Calculated properties

initially bare Si(111), with adatoms and rest atoms (2×2), then modified (added H: 1.3 per nm²), recoil ejection of SiH from the surface, kick along the outward normal to the group SiH as a whole, which has 3 Si-Si bonds to the surface and whose Si lies 1.49 Å below the highest atom, 1.54 nm² cell at 0 K by DFT (r2SCAN) (remark: Bader's method divides the host's own bonds unreliably) -> q_Bader of the kicked Si (before the kick) 0.82 e, mean Bader charge on the bonded Si neighbors before the kick 0.04 e